Within HSE06 + SOC, n-type conduction in KAuF6 (potassium hexafluoroaurate) in No. 166 is found to have a Seebeck coefficient at 600 K (doping 1e+18 per cm³) of -856 μV/K, a Seebeck coefficient at 600 K (doping 1e+19 per cm³) of -657 μV/K, a Seebeck coefficient at 600 K (doping 1e+20 per cm³) of -459 μV/K and a Seebeck coefficient at 600 K (doping 1e+21 per cm³) of -259 μV/K. Within r²SCAN + SOC, n-type conduction in ordered AgIn0.5Ga0.5Te2 in No. 82 (remark: The undoped crystal's own electrons and holes change the coefficient by 10 μV/K or more up to 10¹⁸ per cm³ at 900 K, and the second set's often at heavier doping and lower temperature too. Those values hang on the gap, and on giving electrons and holes the same relaxation time. r2SCAN usually makes a gap too narrow. HSE06 gives these bands a gap of 0.93 eV) is found to have a Seebeck coefficient at 600 K (doping 1e+18 per cm³) of -259 μV/K, a Seebeck coefficient at 600 K (doping 1e+19 per cm³) of -108 μV/K and a Seebeck coefficient at 600 K (doping 1e+20 per cm³) of -64 μV/K. Holes in In2GeTe4 in I-4 was studied in r²SCAN + SOC (remark: The undoped crystal's own electrons and holes change the coefficient by 10 μV/K or more up to 10¹⁸ per cm³ at 600 K and up to 10¹⁹ at 900 K, and the second set's often at heavier doping and lower temperature too. Those values, of which some even have their sign reversed, hang on the gap, and on giving electrons and holes the same relaxation time. r2SCAN usually makes a gap too narrow. HSE06 gives these bands a gap of 0.99 eV), where its Seebeck coefficient at 600 K (doping 1e+18 per cm³) equals 613 μV/K, its Seebeck coefficient at 600 K (doping 1e+19 per cm³) equals 496 μV/K, its Seebeck coefficient at 600 K (doping 1e+20 per cm³) equals 300 μV/K and its Seebeck coefficient at 600 K (doping 1e+21 per cm³) equals 110 μV/K. Within r²SCAN + SOC, n-type conduction in 4M-yttrium fluoroselenide is found to have a Seebeck coefficient at 600 K (doping 1e+18 per cm³) of -676 μV/K, a Seebeck coefficient at 600 K (doping 1e+19 per cm³) of -478 μV/K, a Seebeck coefficient at 600 K (doping 1e+20 per cm³) of -281 μV/K and a Seebeck coefficient at 600 K (doping 1e+21 per cm³) of -95 μV/K. Within HSE06 + SOC, holes in TiPtO4 in No. 109 is found to have a Seebeck coefficient at 600 K (doping 1e+18 per cm³) of 731 μV/K, a Seebeck coefficient at 600 K (doping 1e+19 per cm³) of 533 μV/K, a Seebeck coefficient at 600 K (doping 1e+20 per cm³) of 336 μV/K and a Seebeck coefficient at 600 K (doping 1e+21 per cm³) of 152 μV/K. Holes in TiPO4F in No. 15 was studied in HSE06 + SOC, where its Seebeck coefficient at 600 K (doping 1e+18 per cm³) equals 818 μV/K, its Seebeck coefficient at 600 K (doping 1e+19 per cm³) equals 619 μV/K, its Seebeck coefficient at 600 K (doping 1e+20 per cm³) equals 421 μV/K and its Seebeck coefficient at 600 K (doping 1e+21 per cm³) equals 224 μV/K. Within r²SCAN + SOC, holes in TeO3 (tellurium trioxide) in No. 12 is found to have a Seebeck coefficient at 600 K (doping 1e+18 per cm³) of 846 μV/K, a Seebeck coefficient at 600 K (doping 1e+19 per cm³) of 648 μV/K, a Seebeck coefficient at 600 K (doping 1e+20 per cm³) of 450 μV/K and a Seebeck coefficient at 600 K (doping 1e+21 per cm³) of 257 μV/K. Holes in Rb2Cr2O7 (rubidium dichromate) in No. 15 was studied in r²SCAN + SOC (remark: The holes are so heavy that they may hop rather than move in bands, which the calculation assumes), where its Seebeck coefficient at 600 K (doping 1e+18 per cm³) equals 849 μV/K, its Seebeck coefficient at 600 K (doping 1e+19 per cm³) equals 651 μV/K, its Seebeck coefficient at 600 K (doping 1e+20 per cm³) equals 452 μV/K and its Seebeck coefficient at 600 K (doping 1e+21 per cm³) equals 253 μV/K.